Simulation summary

- ScWN3 (R3c), interstitial N: r2SCAN with HSE06 band edges (remark: further charges may be stable) transition level above valence band (+5/+1) 1.67 eV, transition level below conduction band (+5/+1) 0.77 eV, transition level above valence band (+1/-1) 1.75 eV, transition level below conduction band (+1/-1) 0.69 eV
- SrCF (C2/m), interstitial hydrogen atom: r2SCAN with HSE06 band edges transition level above valence band (+1/-1) 3.29 eV, transition level below conduction band (+1/-1) 1.72 eV
- Li2Ti6O13 (C2/m), Ti on Li's site: HSE transition level above valence band (+3/+2) 2.09 eV, transition level below conduction band (+3/+2) 2.54 eV
- molybdenum sulfide selenide (P-3m1), sulfur-on-molybdenum antisite: HSE transition level above valence band (0/-1) 0.77 eV, transition level below conduction band (0/-1) 0.49 eV
- CuCaP (P63/mmc), sulfur on the phosphorus site: r2SCAN with HSE06 band edges transition level above valence band (+1/0) 0.38 eV, transition level below conduction band (+1/0) 0.03 eV
- Sc2CF2 (P-3m1), scandium self-interstitial: HSE transition level above valence band (+3/+2) 1.18 eV, transition level below conduction band (+3/+2) 0.67 eV
- Ca3SiO (Imma), silicon vacancy defect: HSE (remark: further charges may be stable) transition level above valence band (+2/+1) 0.58 eV, transition level below conduction band (+2/+1) 0.01 eV, transition level above valence band (+1/0) 0.59 eV, transition level below conduction band (+1/0) 0.00 eV
- Ga2GeTe (I-42d), interstitial hydrogen atom: r2SCAN+rVV10 with HSE06 band edges transition level above valence band (+1/-1) 0.50 eV, transition level below conduction band (+1/-1) 0.63 eV
- AgCd2GaS4 (I-42m), In on Cd's site: HSE transition level above valence band (+1/0) 2.07 eV, transition level below conduction band (+1/0) 0.03 eV
- Be2PN3 (Cmc21), sulfur on the nitrogen site, 8b site (0.16, 0.17, 0.38): HSE (remark: further charges may be stable) transition level above valence band (+1/-1) 5.03 eV, transition level below conduction band (+1/-1) 1.30 eV, transition level above valence band (-1/-3) 5.68 eV, transition level below conduction band (-1/-3) 0.64 eV
- ZnWO4 (P2/c), W vacancy: HSE transition level above valence band (-3/-6) 3.50 eV, transition level below conduction band (-3/-6) 0.88 eV
- BiHSe2O6 (Cc), chlorine on the oxygen site, Wyck. 4a, frac. coords. 0.24 0.23 0.13: HSE transition level above valence band (+1/0) 2.42 eV, transition level below conduction band (+1/0) 2.45 eV, transition level above valence band (0/-1) 2.59 eV, transition level below conduction band (0/-1) 2.29 eV